First-principles data

crystal & symmetry & system & method & remark & work function [eV] & lab value \\
\hline
HfSeTe & - & sheet & GGA-PBE & - & 4.75 & - \\
Nb & Im-3m & (001) surface, 11.6 Å film & optB86b-vdW & - & 3.79 & work function 4.02 eV (bcc, single crystal, (001) face) \\
ordered PtGe$_{0.5}$Si$_{0.5}$ & Pmn2$_1$ & (100) facet, 7.3 Å thick layer & rSCAN & - & 4.91 & - \\
dhcp Al & P6$_3$/mmc & (10-10) facet, 9.9 Å thick layer & PBE+D3(BJ) & - & 4.07 & Al (fcc, Fm-3m): work function 4.08 eV \\
rock-salt AlAs & - & (001) facet, 15.9 Å thick layer & r²SCAN & - & 4.82 & - \\
TiSi & - & (010)-oriented slab, approximately 8 Å thick, with Hf on the outermost Ti sites & LDA+SOC & - & 3.85 & - \\
MnFe2Co & P3m1 & (11-20) surface, 3.7 Å film & GGA-PBE & doubtful: the cells may differ in a second way, such as a distortion that only some of them made, so their differences needn't come from the stated change & 4.28 & - \\
WP2 & Cmc21 & (010) surface, 22.3 Å film & GGA-PBE & - & 4.96 & - \\
WTeSe & Pm & sheet, 3 layers & LDA & doubtful & 4.88 & - \\
Mn3Zn2Al & P4/mmm & (110) surface, 3.9 Å film & GGA-PBE & - & 4.26 & - \\
C49-TiSi$_2$ & - & (100) facet, 3.5 Å thick layer & LDA & - & 4.57 & TiSi2 (Fddd): work function 4 eV \\
TaSi$_2$ & - & (001)-oriented slab, approximately 8 Å thick, with Al on the outermost Si sites & GGA-PBE & - & 3.09 & - \\
Bi$_3$SbTe$_6$ & - & Sn substituting for Bi (site 2 of 3) in a sheet, sublattice concentration 1/6 & optB86b-vdW & doubtful & 5.12 & - \\
WC-type TaC & - & (11-20) facet, 9.1 Å thick layer & GGA-PBEsol & - & 4.17 & TaC (Fm-3m): work function 3.8 eV \\
Ru$_2$Al$_3$ & I4/mmm & (001) facet, 14.3 Å thick layer & r²SCAN & - & 3.29 & - \\
BiSbTe$_3$ & - & Pb substituting for Sb in a sheet, sublattice concentration 1/4 & r²SCAN & - & 5.28 & - \\